Simulation summary

Q: What does r2SCAN ΔSCF on r2SCAN+rVV10 geometries give for a surface Zn atom (bonded to 3 O, and to Cl of the adsorbate; 1.4 Å below the adsorbate-free surface's top heavy atom) beside the adsorbed product of the step O-H* + AlCl3 → O-AlCl2* + HCl on hydroxylated wurtzite ZnO(0001) (5.6 bridging OH/nm²) (at a coverage of 0.92/nm²) (remark: its lab check passed, but had no case like this; the slab has an unscreened polarization field; the product may have lower forms)?
A: The relaxation contribution to the Zn 2p3/2 chemical shift with respect to the substrate peak is 0.04 eV.